Compound  Symmetry  Functional  Mean density of states in a window of roughly ±0.2 eV centred on EF [states/eV per atom]
W2Nb intermetallic  Cmcm  GGA-PBEsol  0.413